BeAg2SiS4 (space group #82) was studied in r2SCAN, where its directional harmonic mean hole mass ⟨1/m_h*⟩⁻¹ equals 0.944 mₑ. Within r2SCAN, PbMoSe4 (space group #88) is found to have a directional harmonic mean hole mass ⟨1/m_h*⟩⁻¹ of 0.619 mₑ. Ba2SrMgS4 (space group #10) was studied in PBEsol, where its directional harmonic mean hole mass ⟨1/m_h*⟩⁻¹ equals 0.509 mₑ, its G_Hill equals 27.08 GPa, its Young's modulus (Voigt–Reuss–Hill average) equals 69.28 GPa, its Hill-averaged Poisson ratio equals 0.279 and its polycrystalline P-wave velocity equals 4.699 km/s. ScInS2 (space group #166) was studied in PBEsol (remark: doubtful: the gap is so narrow that the bands may be inverted), where its directional harmonic mean hole mass ⟨1/m_h*⟩⁻¹ equals 0.248 mₑ. Within PBEsol, ScBSe3 (space group #167) is found to have a directional harmonic mean hole mass ⟨1/m_h*⟩⁻¹ of 0.383 mₑ, a G_Hill of 28.40 GPa, a Young's modulus (Voigt–Reuss–Hill average) of 74.28 GPa, a C11 of 122.4 GPa and a C12 of 56.61 GPa. Within HSE06, HgTlInSnI4 (space group #8) (remark: doubtful) is found to have a directional harmonic mean hole mass ⟨1/m_h*⟩⁻¹ of 0.667 mₑ. Within r2SCAN, Cd2ZnSeTe2 (space group #156) is found to have a directional harmonic mean hole mass ⟨1/m_h*⟩⁻¹ of 0.238 mₑ. K2BeO2 (space group #139) was studied in PBEsol (remark: doubtful), where its directional harmonic mean hole mass ⟨1/m_h*⟩⁻¹ equals 2.409 mₑ. Within r2SCAN+rVV10, InSbGeTe4 (space group R3m) (remark: doubtful: the gap is so narrow that the bands may be inverted) is found to have a directional harmonic mean hole mass ⟨1/m_h*⟩⁻¹ of 2.091 mₑ. Within rVV10, Y2SSe2 (space group #166) is found to have a directional harmonic mean hole mass ⟨1/m_h*⟩⁻¹ of 0.915 mₑ, a G_Hill of 17.48 GPa, a Young's modulus (Voigt–Reuss–Hill average) of 44.92 GPa, a C11 of 87.28 GPa and a C12 of 25.64 GPa. ordered ZnSe0.5Te0.5 (space group #122) was studied in mBEEF, where its directional harmonic mean hole mass ⟨1/m_h*⟩⁻¹ equals 0.309 mₑ. ordered Mg0.8Zn0.2S0.4Te0.6 (space group #44) was studied in BEEF-vdW, where its directional harmonic mean hole mass ⟨1/m_h*⟩⁻¹ equals 0.583 mₑ. Within LMBJ, Mg4SSe2Te (space group C2/m) (remark: doubtful) is found to have a directional harmonic mean hole mass ⟨1/m_h*⟩⁻¹ of 0.537 mₑ. CsK2AsO4 (space group I-42m) was studied in r2SCAN+D4 (remark: doubtful), where its directional harmonic mean hole mass ⟨1/m_h*⟩⁻¹ equals 3.528 mₑ. Within r2SCAN, SrLa2TiO6 (space group #148) is found to have a directional harmonic mean hole mass ⟨1/m_h*⟩⁻¹ of 1.566 mₑ. Ca2ScBiO6 (space group #148) was studied in PBEsol (remark: doubtful), where its directional harmonic mean hole mass ⟨1/m_h*⟩⁻¹ equals 1.404 mₑ.